[PET-OMAD-S (machine-learned potential)] orthorhombic GaInPSb (Pmm2), (001) biaxial strain, ε = +2%: lowest optical phonon at the zone centre (negative if imaginary) = 57.03 cm⁻¹
[DFT-PBEsol] cubic LuYOsMg (F4̄3m): lattice constant a = 6.913 Å, density = 9.617 g/cm³, mean distance to the nearest neighbour = 2.994 Å, shortest distance from Os to its first shell of neighbours = 2.994 Å, longest distance from Os to its first shell of neighbours = 2.994 Å